When Heusler Ru₂SiV is calculated with r²SCAN (remark: the magnetic order is undecided), the maximum on-site magnetic moment is 0.94 μ_B, the magnetic polarization J is 0.00 T, the abs((N_↑ − N_↓)/(N_↑ + N_↓)) at EF is 0.00 % and the energetic preference for ferromagnetism over the lowest-lying alternative ordering is -3 meV per magnetic atom.

We ran r2SCAN+rVV10 on monoclinic Al₂STe₂ (Cc) and found that its D_calc is 3.89 g/cm3, its decomposition energy ΔEd (compound minus competing phases) is 51 meV atom⁻¹ and its crystal binding energy relative to isolated atoms is 3.84 eV/atom.

When Sr2FeAuS4 (Pmc21) is calculated with r²SCAN, the formation enthalpy is -1.37 eV/atom.

When the (010) orthorhombic CdCsNdTe₃ surface (Cmcm) is calculated with r2SCAN+rVV10 (remark: 4f levels left out), the ionisation energy is 3.09 eV.

We ran r²SCAN on triclinic AgCoMoSiVZn (P1) and found that its mean atomic volume is 13.4 Å³/atom.

We ran r2SCAN+U on orthorhombic O₃VZr (Pnma) and found that its D_calc is 5.80 g/cm3 and its decomposition energy ΔEd (compound minus competing phases) is 85 meV atom⁻¹.

We ran r2SCAN+U+rVV10 on trigonal FeHMnO₃ (P-3m1) and found that its mean atomic volume is 10.2 Å³/atom.

We ran r²SCAN on TeSO (P-1) and found that its D_calc is 4.43 g/cm3, its decomposition energy ΔEd (compound minus competing phases) is 50 meV atom⁻¹ and its crystal binding energy relative to isolated atoms is 3.22 eV/atom.

We ran PBEsol+DMFT at 600 K on monoclinic Hf₅MoN₆ (C2/m) and found that its magnetic-ion share of the DMFT DOS at the gap edge where that share is smaller (0 if gapless or if a wide band sets the gap) is 0.00 %.

When rhombohedral RhS₃Sb (R-3) is calculated with HSE, the theoretical direct band gap is 0.99 eV and the theoretical band gap in the presence of spin-orbit coupling is 0.76 eV.

When Ca2CuSe3 (Cmc21) is calculated with r²SCAN, the D_calc is 4.41 g/cm3, the decomposition energy ΔEd (compound minus competing phases) is 30 meV atom⁻¹, the crystal binding energy relative to isolated atoms is 4.20 eV/atom and the electronic density of states at the Fermi level N(EF) is 0.22 per eV per atom.

We ran HSE on monoclinic B₂Mo₂O₉ (P2₁/c) and found that its theoretical direct band gap is 3.72 eV.

We ran r2SCAN+rVV10 on CuGa2RhS5 (P1) and found that its D_calc is 4.54 g/cm3, its decomposition energy ΔEd (compound minus competing phases) is -3 meV atom⁻¹ and its crystal binding energy relative to isolated atoms is 4.22 eV/atom.

When Fe4CoPt2Ga (P4/mmm) is calculated with r²SCAN, the maximum on-site magnetic moment is 3.03 μ_B, the magnetic polarization J is 1.57 T, the abs((N_↑ − N_↓)/(N_↑ + N_↓)) at EF is 44 % and the energetic preference for ferromagnetism over the lowest-lying alternative ordering is 10 meV per magnetic atom.

When tetragonal MgO₆Os₂ (P4₂/mnm) is calculated with HSE, the theoretical Eg is 1.52 eV.

When Cu3SiO4 (I-42m) is calculated with r2SCAN+U (remark: not an altermagnet), the transport spin polarization for the optimal current direction is 0.00 %, the maximum altermagnetic splitting ΔE_max is 0.00 eV and the average altermagnetic (AM) splitting of opposite-spin bands is 0.000 eV.